Computed values

Ag2 K3 Rb1 Sb2 in Pm, neutral Sb antisite on the Ag site, 32-atom simulation cell, with respect to the elemental phases; r²SCAN+D3(BJ) (remark: doubtful); formation enthalpy 0.5 eV
willemite-II Si3N4 in I-43d, neutral N vacancy, 28-atom simulation cell, N-rich chemical potentials; DFT (LDA); formation enthalpy 6.2 eV